DFT results

LDA on r2SCAN+rVV10 geometries run on a shorted capacitor of polar (Pca21) Hf0.5Zr0.5O2 (001) between Pt(111) electrodes, 8 cation planes thick, ordered alloy, fcc Pt strained to fit the film, abrupt single-domain model, polarization counted from cubic fluorite (remark: the same calculation in HSE06 missed its lab check; the electrode is strained by up to 5.7%; an electrode reconstructed) finished: electron barrier (interface that the polarization points away from) = 2.41 eV, electron barrier (interface that the polarization points toward) = 2.52 eV, hole barrier (interface that the polarization points away from) = 1.57 eV, hole barrier (interface that the polarization points toward) = 1.45 eV
PBEsol on r2SCAN+rVV10 geometries run on a shorted capacitor of polar (Pca21) Hf0.5Zr0.5O2 (001) between Mo(110) electrodes, 8 cation planes thick, ordered alloy, at -2% biaxial strain, bcc Mo strained to fit the film, abrupt single-domain model, polarization counted from cubic fluorite (remark: the same calculation in HSE06 missed its lab check) finished: electron barrier (interface that the polarization points away from) = 1.60 eV, electron barrier (interface that the polarization points toward) = 1.67 eV, hole barrier (interface that the polarization points away from) = 2.44 eV, hole barrier (interface that the polarization points toward) = 2.36 eV
LDA on r2SCAN+rVV10 geometries run on short-circuited Ru(0001)/Pca2_1-Hf0.5Zr0.5O2(111)/Ru(0001) heterostructure, 6 cation planes thick, ordered alloy, hcp Ru strained to fit the film, abrupt single-domain model, polarization counted from cubic fluorite, with Y in place of all the outermost cations and 1/2 O removed for each outermost cation at its top interface, polarized toward the top interface (remark: the same calculation in HSE06 missed its lab check) finished: electron barrier (interface that the polarization points away from) = 1.45 eV, electron barrier (interface that the polarization points toward) = 1.70 eV, hole barrier (interface that the polarization points away from) = 2.45 eV, hole barrier (interface that the polarization points toward) = 2.20 eV
TASK on r2SCAN+rVV10 geometries run on a shorted capacitor of polar (Pca21) HfO2 (001) between N-ended WN(0001) electrodes, 8 cation planes thick, NiAs-type WN strained to fit the film, abrupt single-domain model, polarization counted from cubic fluorite (remark: the same calculation in HSE06 missed its lab check; the electrode is strained by up to 6.7%; an electrode reconstructed) finished: electron barrier (interface that the polarization points away from) = 2.47 eV, electron barrier (interface that the polarization points toward) = 5.28 eV, hole barrier (interface that the polarization points away from) = 3.49 eV, hole barrier (interface that the polarization points toward) = 0.68 eV
HSE06 band edges on the r2SCAN+rVV10 line-up run on polar o-phase (Pca21) ZrO2(001) with CoAl(110) top and bottom contacts shorted together, 8 cation planes thick, CsCl-type CoAl strained to fit the film, abrupt single-domain model, polarization counted from cubic fluorite (remark: this method missed its lab check; the electrode is strained by up to 6.5%; sensitive to spin) finished: electron barrier (interface that the polarization points away from) = 1.65 eV, electron barrier (interface that the polarization points toward) = 2.43 eV, hole barrier (interface that the polarization points away from) = 3.91 eV, hole barrier (interface that the polarization points toward) = 3.12 eV
r2SCAN+rVV10 run on a shorted capacitor of wurtzite GaN (0001) between Zr(0001) electrodes, 8 cation planes thick, hcp Zr strained to fit the film, single domain (remark: the same calculation in HSE06 missed its lab check; an electrode reconstructed; an interface reacted; in GaN, electron barriers came out too high and hole barriers too low) finished: electron barrier (interface that the polarization points away from) = 0.52 eV, electron barrier (interface that the polarization points toward) = 1.84 eV, hole barrier (interface that the polarization points away from) = 1.76 eV, hole barrier (interface that the polarization points toward) = 0.45 eV
TASK on r2SCAN+rVV10 geometries run on tetragonal-phase (P4mm) PbZr0.5Ti0.5O3(001) with IrO2-terminated SrIrO3(001) top and bottom contacts shorted together, 17 cation planes thick, ending in PbO, ordered alloy, cubic perovskite SrIrO3 strained to fit the film, abrupt single-domain model (remark: the same calculation in HSE06 missed its lab check; sensitive to spin) finished: electron barrier (interface that the polarization points away from) = 2.42 eV, electron barrier (interface that the polarization points toward) = 1.04 eV, hole barrier (interface that the polarization points away from) = 1.00 eV, hole barrier (interface that the polarization points toward) = 2.38 eV
self-consistent HSE06 on r2SCAN+rVV10 geometries run on wurtzite-type AlN(0001) capacitor with Ta-terminated TaC(111) electrodes at zero bias, 8 cation planes thick, rock-salt TaC strained to fit the film, abrupt single-domain model (remark: the same calculation in HSE06 missed its lab check; a hybrid is unreliable in the metal) finished: electron barrier (interface that the polarization points away from) = 3.05 eV, electron barrier (interface that the polarization points toward) = 1.88 eV, hole barrier (interface that the polarization points away from) = 2.60 eV, hole barrier (interface that the polarization points toward) = 3.77 eV
HSE06 band edges on the r2SCAN+rVV10 line-up run on tetragonal-phase (P4mm) PbTiO3(001) with RuO2-terminated SrRuO3(001) top and bottom contacts shorted together, 9 cation planes thick, ending in PbO, cubic perovskite SrRuO3 strained to fit the film, abrupt single-domain model (remark: this method missed its lab check; the film is so thin that its interfaces distort its middle) finished: electron barrier (interface that the polarization points away from) = 1.42 eV, electron barrier (interface that the polarization points toward) = 0.82 eV, hole barrier (interface that the polarization points away from) = 1.36 eV, hole barrier (interface that the polarization points toward) = 1.96 eV
RPBE on r2SCAN+rVV10 geometries run on a shorted capacitor of tetragonal (P4mm) BaTiO3 (001) between Ag(001) electrodes, 17 cation planes thick, ending in TiO2, fcc Ag strained to fit the film, abrupt single-domain model (remark: the same calculation in HSE06 missed its lab check; sensitive to the k-mesh; sensitive to spin; carriers spilled into the film in r2SCAN+rVV10, so barriers and fields reflect a pinned band edge, not the interface) finished: electron barrier (interface that the polarization points away from) = -0.20 eV, electron barrier (interface that the polarization points toward) = -0.26 eV, hole barrier (interface that the polarization points away from) = 2.07 eV, hole barrier (interface that the polarization points toward) = 2.14 eV
RPBE on r2SCAN+rVV10 geometries run on shorted BaTiO3-based FeCAP (P4mm phase, (001) orientation) with Pt(001) electrodes, 17 cation planes thick, ending in TiO2, at -3% biaxial strain, fcc Pt strained to fit the film, abrupt single-domain model (remark: the same calculation in HSE06 missed its lab check; a band edge is near the Fermi level in r2SCAN+rVV10, so carriers may spill into the film) finished: electron barrier (interface that the polarization points away from) = 0.53 eV, electron barrier (interface that the polarization points toward) = -0.09 eV, hole barrier (interface that the polarization points away from) = 1.44 eV, hole barrier (interface that the polarization points toward) = 2.05 eV
PBEsol on r2SCAN+rVV10 geometries run on short-circuited W(111)/Pca2_1-Hf0.5Zr0.5O2(001)/W(111) heterostructure, 8 cation planes thick, ordered alloy, bcc W strained to fit the film, abrupt single-domain model, polarization counted from cubic fluorite (remark: the same calculation in HSE06 missed its lab check; the electrode is strained by up to 6.7%) finished: electron barrier (interface that the polarization points away from) = 1.31 eV, electron barrier (interface that the polarization points toward) = 1.89 eV, hole barrier (interface that the polarization points away from) = 2.75 eV, hole barrier (interface that the polarization points toward) = 2.17 eV
TASK on r2SCAN+rVV10 geometries run on Al(111)/wz-Al0.67Sc0.33N(0001)/Al(111) heterostructure under short-circuit conditions, 10 cation planes thick, ordered alloy with zigzag chains of the rarer cation, fcc Al strained to fit the film, abrupt single-domain model (remark: the same calculation in HSE06 missed its lab check; an electrode reconstructed) finished: electron barrier (interface that the polarization points away from) = 1.26 eV, electron barrier (interface that the polarization points toward) = 1.47 eV, hole barrier (interface that the polarization points away from) = 2.72 eV, hole barrier (interface that the polarization points toward) = 2.51 eV
HSE06 band edges on the r2SCAN+rVV10 line-up run on a shorted capacitor of polar (Pca21) Hf0.5Zr0.5O2 (001) between Re(0001) electrodes, 8 cation planes thick, ordered alloy, hcp Re strained to fit the film, abrupt single-domain model, polarization counted from cubic fluorite (remark: this method missed its lab check; the electrode is strained by up to 5.5%) finished: electron barrier (interface that the polarization points away from) = 2.09 eV, electron barrier (interface that the polarization points toward) = 2.69 eV, hole barrier (interface that the polarization points away from) = 3.70 eV, hole barrier (interface that the polarization points toward) = 3.11 eV
LDA on r2SCAN+rVV10 geometries run on a shorted capacitor of monoclinic (P21/c) HfO2 (001) between W(110) electrodes, 8 cation planes thick, clamped to the polar phase's lattice, twofold axis a along the polar phase's long axis, bcc W strained to fit the film, abrupt single-domain model (remark: the same calculation in HSE06 missed its lab check) finished: electron barrier (mean of both interfaces) = 0.99 eV, hole barrier (mean of both interfaces) = 2.95 eV
spin-polarized r2SCAN+rVV10 on geometries relaxed without spin run on tetragonal-phase (P4mm) KNbO3(001) with SrO-terminated SrNbO3(001) top and bottom contacts shorted together, 17 cation planes thick, ending in NbO2, cubic perovskite SrNbO3 strained to fit the film, abrupt single-domain model (remark: the same calculation in HSE06 missed its lab check; sensitive to the k-mesh; carriers spilled into the film in r2SCAN+rVV10, so barriers and fields reflect a pinned band edge, not the interface; rough, as the potential in the film isn't linear) finished: electron barrier (interface that the polarization points away from) = -0.48 eV, electron barrier (interface that the polarization points toward) = -0.38 eV, hole barrier (interface that the polarization points away from) = 2.44 eV, hole barrier (interface that the polarization points toward) = 2.34 eV